Computed values

OSG network (SiCOH) of composition Si32C16O48H32 whose bridging units are 25% CH2, one H2O molecule, at the bottleneck of one simulation cell, within a ring of 8 Si, 2 C and 6 O, centered 1.51 Å from the nearest atom of the unperturbed glass, shortest contact H···O 1.78 Å
functional: transition-state theory on r2SCAN+rVV10
remark: not checked against measurements; the glass is a bond-switching model; uncertain by an order of magnitude or more; a real film may be far more permeable
decadic logarithm of the gas permeability coefficient in mol·m⁻¹·s⁻¹·Pa⁻¹ for that cell at infinite dilution and 200 °C: -15.6
decadic logarithm of the gas permeability coefficient in mol·m⁻¹·s⁻¹·Pa⁻¹ for that cell at infinite dilution and 400 °C: -15.3

aqueous cleavage of the In-O bond of In(OH)2(H2O)-OZn(OH)(H2O)2 (a cluster model of an oxide of In, Ga, Zn or Sn, such as IGZO or ITO) by oxalic acid, explicit solvation by 3 further H2O, 1 mol dm⁻³ etchant, mechanism in which the metal first coordinates the new ligand
functional: ωB97M-V/C-PCM//B3LYP-D4
remark: this method missed its lab check; includes the metal's uptake of water; the metal may hold too few waters; forms with a further bridge, which can be much lower, were left out
free energy of the product complex with respect to the isolated reactants at 25 °C: -58.8 kJ mol⁻¹